| formula | symmetry | system | theory | remark | result |
|---|---|---|---|---|---|
| ZnGaInO4 | P2/m, no. 10 | nearest-neighbor V(Zn)–Si(Ga) pair, S = 1/2 center in charge state 0, symmetry close to C1, host with ordered rows of Ga and Zn | PBEsol on HSE06 geometries | this charge is never the stable one | combined contribution of all gallium atoms to the net spin magnetisation -0.01 electrons; combined contribution of all indium atoms to the net spin magnetisation 0.00 electrons; combined contribution of all oxygen atoms to the net spin magnetisation 0.98 electrons; combined contribution of all silicon atoms to the net spin magnetisation 0.00 electrons; combined contribution of all zinc atoms to the net spin magnetisation 0.03 electrons |
| wurtzite GaN | P63mc | vacancy of Ga next to interstitial H, charge 0, spin 1, about Cs symmetry | PBEsol on HSE06 geometries | - | combined contribution of all gallium atoms to the net spin magnetisation 0.01 electrons; combined contribution of all hydrogen atoms to the net spin magnetisation 0.01 electrons; combined contribution of all nitrogen atoms to the net spin magnetisation 1.98 electrons |
| beta-Ga2O3 | C2/m | vacancy of Ga, charge 0, spin 1/2, on the Ga site with 4 O at a mean 1.84 Å, about C1 symmetry | HSE06 | this charge is never the stable one | combined contribution of all gallium atoms to the net spin magnetisation 0.00 electrons; combined contribution of all oxygen atoms to the net spin magnetisation 1.00 electrons |